Computed values

LDA predicts that a film with its surfaces parallel to the (001) planes of Co3Se4 (ca. 11 Å thick, outermost selenium exchanged for sulfur) has an electronic density of states near the Fermi level (within about 0.2 eV) of 0.930 states/eV per atom.
PBE predicts that a neutral Mg vacancy in MgZnO2 in P-4m2 (64-atom cell) has an average outward displacement of the defect's nearest neighbors of 0.235 Å and a greatest distance moved by any host atom of 0.237 Å.
PBE gives the (11-20) surface plane of rhombohedral ordered In0.2Ga0.8Sb in R3m, No. 160 (slab thickness = 8.9 Å) a surface energy per unit area of 0.4 J/m2.
PBEsol predicts that monoclinic ordered W0.5Mo0.5Si2 in C2/m, No. 12 (remark: doubtful: it includes the strain energy of another functional's geometry) has a formation energy of -0.5 eV/atom.
PBE gives the neutral point defect V_{Li} (next to 1 Cd, 6 Li and 7 Mg) in rhombohedral ordered LiMg0.75Cd0.25 in R-3m, No. 166 (pure-element reservoirs, 32-atom supercell) (remark: doubtful: it includes the strain energy of another functional's geometry) an energy of formation of 0.7 eV.
PBE gives the neutral point defect V_{As} in cubic AlAs (32-atom supercell) an average outward displacement of the defect's nearest neighbors of -0.230 Å and a greatest distance moved by any host atom of 0.230 Å.
HSE06@PBE gives orthorhombic Au2K2GeSe4 in Fddd, No. 70 a calculated direct band gap of 1.978 eV.
HSE06 gives the (100) surface plane of tetragonal ordered MgSn0.5Si0.5N2 in I-4, No. 82 (slab thickness = 4.7 Å) a CBM depth below vacuum of 3.4 eV.
PBE gives the (100) surface plane of orthorhombic SnFeMn2 in Ama2, No. 40 (slab thickness = 4.3 Å) a work function Φ of 4.4 eV.
PBE+D3(BJ) gives monoclinic ordered W0.5Mo0.5Te2 in Pm, No. 6 a mean interlayer spacing ⟨d⟩ of 6.693 Å.
PBE predicts that the (001) surface plane of scheelite HfGeO4 (slab thickness = 7.9 Å) has a CBM depth below vacuum of 4.0 eV.
PBE+D3(BJ) predicts that the neutral point defect V_{As} (site 4 of 7) in monoclinic SbAs7 in Pm, No. 6 (Sb-rich case, periodic cell with 64 atoms) has an energy of formation of 1.3 eV.
PBEsol predicts that the (100) surface plane of monoclinic NbAsP in C2/m, No. 12 (slab thickness = 16.1 Å) has a work function Φ of 4.9 eV.
LDA predicts that Sc3Al2N5 in Immm has an electron effective mass m* of 0.31 m_0.
WC gives the (0001) surface plane of hexagonal Ag3Au in P63/mmc, No. 194 (slab thickness = 9.6 Å) (remark: doubtful: it includes the strain energy of another functional's geometry) a surface energy per unit area of 1.1 J/m2.
PBE gives the (110) surface plane of orthorhombic Pd2CoFe in Pmmm, No. 47 (slab thickness = 6.6 Å) a nearest-neighbor distance averaged over all atoms of 2.596 Å, a film thickness t from the outermost nuclear positions of 4.375 Å and a separation of the closest pair of atoms of 2.577 Å.